First-principles data

Within DD-PBE0 on HSE06 geometries, Si on Ga's site next to a vacancy of Ga in zinc-blende GaAs in F-43m (charge -1, spin 1/2, about C1 symmetry, nucleus: As with 3 Ga at 2.45 Å, with the most spin) (remark: the isotropic part lacks core polarization) is found to have an isotropic hyperfine coupling to arsenic-75 of 336 MHz and a b(⁷⁵As) (anisotropic hf term, A∥ = a + 2b) of 120 MHz.